Calculated properties

the fourth transition state in the aqueous cleavage of the Si-Ge bond of Si(OH)3-Ge(GeH3)3 (a cluster model of SiGe) by water, 3 further explicit waters, in pure water, associative path; at this point: H transfer | ωB97M-V/SMD//B3LYP-D4 | intrinsic atomic orbital charge on the central Si: 1.96 e | intrinsic atomic orbital charge on the leaving Ge: -0.31 e
intermediate of acidic H$_3$O⁺ hydrolysis breaking the Si–Ge bond of the SiGe model cluster SiH$_2$(OH)-GeH$_3$ in water, 3 further explicit waters, etchant at 1 mol/L, direct path with no adduct; at this point: with the bond broken and a new group on the center | ωB97M-V/SMD//B3LYP-D4 | intrinsic atomic orbital charge on the central Si: 1.40 e | intrinsic atomic orbital charge on the leaving Ge: -0.30 e